Calculations on F6NpRb in Fm-3m, cubic with r2SCAN meta-GGA yield a theoretical density of 3.13 g/cc, an E_compound − E_competing phases of 24 meV/atom and a cohesive energy E_c of 4.81 eV atom⁻¹.
With DFT (PBE), we obtain for Cu4Os3Ti5 in P4/mmm, tetragonal a theoretical density of 10.43 g/cc, an E_compound − E_competing phases of 3 meV/atom, a cohesive energy E_c of 5.89 eV atom⁻¹ and a D(E_F) of 0.52 per eV per atom.
With r2SCAN meta-GGA, we obtain for HfRhGe in F-43m a theoretical density of 10.48 g/cc, an E_compound − E_competing phases of 173 meV/atom, a cohesive energy E_c of 5.99 eV atom⁻¹ and a D(E_F) of 1.21 per eV per atom.
With DFT (PBE), we obtain for NiTa3O8 in Amm2 a theoretical density of 8.75 g/cc, an E_compound − E_competing phases of 190 meV/atom, a cohesive energy E_c of 6.87 eV atom⁻¹ and a D(E_F) of 0.45 per eV per atom.
With r2SCAN+U, we obtain for MnO4Sn in Cmmm, orthorhombic a theoretical density of 6.15 g/cc and an E_compound − E_competing phases of 50 meV/atom.
With r2SCAN meta-GGA, we obtain for Cd3MnSe4 in P-43m, cubic a theoretical density of 5.27 g/cc, an E_compound − E_competing phases of 6 meV/atom and a cohesive energy E_c of 2.87 eV atom⁻¹.
With r2SCAN meta-GGA, we obtain for ILa2Ni2 in P-6m2, hexagonal a theoretical density of 6.64 g/cc, a cohesive energy E_c of 4.46 eV atom⁻¹ and a D(E_F) of 0.89 per eV per atom.
Calculations on double perovskite Br6Cs2GdLi with DFT (PBE) yield a theoretical density of 4.23 g/cc, an E_compound − E_competing phases of 3 meV/atom and a cohesive energy E_c of 3.35 eV atom⁻¹.
Calculations on half-Heusler AlLiSi with r2SCAN meta-GGA yield a theoretical density of 1.97 g/cc, an E_compound − E_competing phases of 152 meV/atom and a cohesive energy E_c of 3.38 eV atom⁻¹.
Calculations on Sb3VZr5 in P63/mcm, hexagonal with r2SCAN meta-GGA yield a theoretical density of 7.57 g/cc, an E_compound − E_competing phases of 109 meV/atom, a cohesive energy E_c of 5.11 eV atom⁻¹ and a D(E_F) of 0.73 per eV per atom.
With r2SCAN meta-GGA, we obtain for Fe4Rh5 in P4/mmm, tetragonal a theoretical density of 10.06 g/cc, an E_compound − E_competing phases of 22 meV/atom, a cohesive energy E_c of 5.28 eV atom⁻¹ and a D(E_F) of 0.47 per eV per atom.
Calculations on Ba2CuBS4 in Fddd with DFT (PBE) yield a theoretical density of 4.24 g/cc, an E_compound − E_competing phases of 99 meV/atom and a cohesive energy E_c of 4.43 eV atom⁻¹.
Calculations on Ag3Ba2LiS4 in P-4m2, tetragonal with r2SCAN+rVV10 yield a theoretical density of 5.58 g/cc and a cohesive energy E_c of 4.04 eV atom⁻¹.
Calculations on beryllium molybdate (BeMoO4) in I-4, tetragonal with r2SCAN meta-GGA yield a theoretical density of 2.44 g/cc and a cohesive energy E_c of 5.82 eV atom⁻¹.
With PBE+U, we obtain for ferric molybdate (Fe2Mo3O12) in Pm, monoclinic a theoretical density of 2.70 g/cc.
With r2SCAN+rVV10, we obtain for CuHfS3Tl in Cmcm, orthorhombic a theoretical density of 7.18 g/cc, an E_compound − E_competing phases of -74 meV/atom and a cohesive energy E_c of 4.90 eV atom⁻¹.